First-principles data

| crystal | symmetry | case | method | remark | result |
|---|---|---|---|---|---|
| Ge2HgS2Te | P-3m1, no. 164 | pressurized to 1.5 GPa | TM | - | average DOS within approximately ±0.2 eV of the Fermi level 0.164 states/eV per atom |
| La3Rh2ZnGa2 | Ima2 | - | PBEsol | - | density 7.735 g/cm^3; average nearest-neighbor distance ⟨d_NN⟩ 2.809 Å; unit cell dimension a 8.118 Å; lattice parameter b 12.42 Å; lattice parameter c 7.046 Å |
| NbVN2 | Pmm2, no. 25 | +1% strain applied along the [010] axis | r2SCAN | - | longest N bond length in the first coordination shell 2.184 Å; average lateral strain -0.186 % |
| 1T-TiSeS | P3m1, no. 156 | - | r²SCAN+rVV10 | - | bulk modulus B_0 39 GPa |
| TiCo2P2 | I4/mmm, no. 139 | cell parameters taken from ZrCo2P2 | optPBE-vdW | - | average DOS within approximately ±0.2 eV of the Fermi level 0.647 states/eV per atom; spin polarization around the Fermi energy 10.84 %; maximum spin magnetic moment on a single atom 0.502 μB; magneto-crystalline anisotropy energy per atom (positive values indicate an easy axis) 0.018 meV atom⁻¹; magneto-crystalline anisotropy energy (MAE) per volume (positive values favour an easy axis) 0.224 MJ/m³; orbital moment m_orb of the most strongly magnetic element 0.019 μB |
| SrPd2AsP3 | Imm2, no. 44 | ε_biax = -0.8% in the (010) plane | PBEsol | - | average DOS within approximately ±0.2 eV of the Fermi level 0.183 states/eV per atom; strain energy 1.432 meV atom⁻¹; average in-plane stress (tensile positive) -1.532 GPa |
| Al8P5As3 | Amm2 | Amm2 order with 54% unlike pairs | SOGGA11 | - | atomic volume 21 Å³/atom |
| SnZnSi2O6 | R3, no. 146 | cell parameters taken from SnZnGe2O6 | N12-SX | - | R at 589 nm 9.249 %; n(589 nm) 1.874; k (589 nm) 0.000; n(193 nm) 2.156; k (193 nm) 0.764 |
| Pb3ZrTiRuO9 | Amm2, no. 38 | ε_biax = -1.2% in the (100) plane | HSE06 | - | atomic volume 13 Å³/atom |
| CaYLi2Sn2 | P-3m1, no. 164 | - | r²SCAN+SOC | - | average DOS within approximately ±0.2 eV of the Fermi level 0.416 states/eV per atom |
| Rb2SBr4 | I4/mmm, no. 139 | [100], [001] shear strain component = +1.5% | rMS-RPBEl | doubtful | electron effective mass m* 1.09 m0 |
| ordered Mg0.5Cd0.5 | Pmma, no. 51 | - | LDA | - | v_t (polycrystal) 2.279 km/s; Debye temperature from elastic constants 282.9 K |
| Pt2NiCo3 | C2/m, no. 12 | - | r²SCAN+rVV10 | - | atomic volume 12 Å³/atom |
| LiP3O8 | C2/m, no. 12 | - | r2SCAN | doubtful | electron effective mass m* 0.77 m0 |
| Cu2ZnZrSe3Te | Cm, no. 8 | - | HSE06 | - | theoretical smallest valence-to-conduction band gap at the same k-point 1.427 eV |
| Ba2CuPd3Zn4 | C222, no. 21 | +2% strain applied along the [100] axis | r2SCAN | - | atomic volume 21 Å³/atom |
| Rh2NiCuAl4 | Amm2 | - | r2SCAN | - | average DOS within approximately ±0.2 eV of the Fermi level 0.366 states/eV per atom |
| HfS2Br2 | C2/m, no. 12 | ε_biax = +4.5% in the (001) plane | HSE06+D3 | - | longest S bond length in the first coordination shell 2.049 Å; ε_zz (z normal to the (001) plane) -1.798 % |
| Y12AlSn3 | P4/mmm | - | TM | - | theoretical bandgap 0.0 eV |
| ZrSeTe | P2_1/m, no. 11 | - | vdW-DF2 | - | average DOS within approximately ±0.4 eV of the Fermi level 0.213 states/eV per atom |
| ordered Cs1.5Rb0.5O | P-4m2, no. 115 | - | r²SCAN+rVV10 | - | hole conductivity effective mass (directional harmonic mean) 2.365 m0 |
| ordered Mg0.5Cd0.5Te | Cm, no. 8 | Cm-type order, 54% pairs of dissimilar atoms | BEEF-vdW | doubtful: it includes the strain energy of another functional's geometry | heat of formation -0.7 eV/atom |
| Fe7Re6 | R-3m, no. 166 | - | PBEsol | - | average DOS within approximately ±0.4 eV of the Fermi level 1.064 states/eV per atom; spin polarization around the Fermi energy -4.56 %; maximum spin magnetic moment on a single atom 1.175 μB |
| monoclinic ScOF | P21/c | +2% biaxial strain in the (001) plane, other dimensions held | PBEsol | - | theoretical smallest valence-to-conduction band gap at the same k-point 4.538 eV |
| C5H10N2O6 | P21 | at 4 GPa | HSE06+D3(BJ) | doubtful: the cell isn't fully relaxed | theoretical bandgap 6.5 eV |
| YScTl2Se4 | P2/m, no. 10 | - | WC | - | atomic volume 27 Å³/atom |
| ZnAlGaSe2Te2 | C2 | - | PBEsol | - | static dielectric constant κ 11 |
| PtCo2CuAl4 | R-3m, no. 166 | - | BLYP | doubtful: it includes the strain energy of another functional's geometry | heat of formation -0.5 eV/atom |
| CuAl2PSe2 | I-4m2, no. 119 | - | PBEsol | doubtful | electron effective mass m* 0.23 m0 |
| W2Ru3Ni | Cm | - | PBEsol | - | average DOS within approximately ±0.2 eV of the Fermi level 1.060 states/eV per atom |
| HgPb4SSe4 | R3m | - | PBEsol | - | electron effective mass m* 0.13 m0 |
| Hf2In2C | R-3m, no. 166 | - | rev-vdW-DF2 | - | average DOS within approximately ±0.2 eV of the Fermi level 0.372 states/eV per atom |